Simulation summary

Crystal & Space group & Theory & Remark & E_form [eV per atom] \\
\hline
KSrSCl & R3m & PBEsol & - & -1.98 \\
AuKS & Pnma, no. 62 & WC & doubtful: it includes the strain energy of another functional's geometry & -0.73 \\
ordered Rb0.5K0.5S3 & C2/m, no. 12 & r²SCAN & - & -0.49 \\
AuBaGe3 & I4mm, no. 107 & r²SCAN & - & -0.48 \\
VTiCN & P4/nmm & vdW-DF-C09 & doubtful: it includes the strain energy of another functional's geometry & -1.41 \\
Al4Y5La & P4/mmm, no. 123 & HSE06 & doubtful: it includes the strain energy of another functional's geometry & -0.38 \\
AlW & I41/amd, no. 141 & r²SCAN+D3(BJ)-ATM & doubtful & -0.07 \\
Ga5PtZr3 & P-62m, no. 189 & OFR2 & doubtful: it includes the strain energy of another functional's geometry & -0.69 \\